Computed values

Crystal, Case, Method, Remark, Result
Hf(MeCp)2Me(OMe) adsorbed on bare TiN(100), "coverage 0.56 per nm², intact", rev-vdW-DF2, -, minimum O-Ti distance between adsorbate O and surface Ti 2.48 Å
"Si(OEt)4 adsorbed on hydroxylated anatase TiO2(001), with 4.7 terminal OH per nm²", "coverage 0.78 per nm², intact", r²SCAN+rVV10, the real surface's reconstruction is left out, minimum O-Ti distance between adsorbate O and surface Ti 2.04 Å; minimum Si-O distance between adsorbate Si and surface O 1.69 Å; shortest H···O hydrogen-bond distance (surface O-H donor) 2.14 Å; largest Δr(Si–O) upon adsorption 0.197 Å; largest Δr(C–O) upon adsorption 0.013 Å